rev-vdW-DF2 run on trigonal NiSb4Te7 in P-3m1 finished: volume = 29.7 Å³/atom
SevenNet-l3i5 (machine-learned potential) run on cubic LiAg2F4 in Fd-3m finished: volume = 14.6 Å³/atom
CHGNet 0.3.0 (machine-learned potential) run on NiCu2 in C2/m, at 16 GPa finished: volume = 10.5 Å³/atom
PBEsol run on tetragonal ordered Ge0.5Sn0.5MoC in I-4m2 finished: formation energy = 0.87 eV/atom
MACE-MPA-0 (machine-learned potential) run on orthorhombic CoCu4Al7 in Cmm2 finished: formation energy = -0.13 eV/atom
r2SCAN run on rhombohedral ordered Cd0.8Hg0.2S0.2Te0.8 in R3m finished: hole mass (harmonic mean over directions) = 0.122 m_e, shear modulus (Hill average) = 14.24 GPa, Young's modulus (Hill average) = 38.44 GPa, elastic constant C11 = 65.48 GPa, elastic constant C12 = 32.60 GPa
PBEsol run on NaFeAlH6 in P312, -1.5% biaxial strain in the (0001) plane finished: energy relative to the unstrained cell = 2.730 meV/atom, mean in-plane stress, positive in tension = -2.932 GPa
BEEF-vdW run on monoclinic CuOF in C2/m (remark: doubtful: it includes the strain energy of another functional's geometry) finished: formation energy = -0.77 eV/atom